Simulation summary

Calculations on monoclinic BiK₂Se₄Y [P2/m, #10] with r²SCAN yield a direction-averaged optical dielectric constant of 6.229 and a polarization-averaged long-wavelength refractive index of 2.496.
With r²SCAN, we obtain for orthorhombic CN₂Nb₃Ti [Immm, #71] an electron-phonon coupling constant λ of 0.802 and a mean free path le of conduction electrons at room temperature of 2.653 nm.
With r²SCAN, we obtain for FeRh3Al2 [P4/mmm] a density of states within about 0.2 eV of the Fermi energy of 0.362 states/eV per atom, a spin polarization near the Fermi level of -44.98 % and a largest local magnetic moment (spin contribution) of 3.445 Bohr magnetons.
With GGA-PBEsol, we obtain for CaZn3Ge [I4mm] (remark: without LO-TO splitting) an ω_max(Γ) of 237 1/cm.
Calculations on orthorhombic CN [Pnnm, #58] (+1% biaxial strain in the (010) plane) with LDA yield a theoretical energy gap of 3.74 eV.
Calculations on monoclinic BiIMgS₂ [C2/m, #12] with LDA yield a theoretical lowest direct band-gap energy E_dir of 1.685 eV.
With HSE, we obtain for La4Lu2O9 [P3m1] a theoretical energy gap of 5.31 eV.
Calculations on cubic Cl₆MoTl₂ [Fm3̄m, #225] with r²SCAN yield a density of states within about 0.2 eV of the Fermi energy of 0.628 states/eV per atom, a spin polarization near the Fermi level of 100 % and a largest local magnetic moment (spin contribution) of 1.748 Bohr magnetons.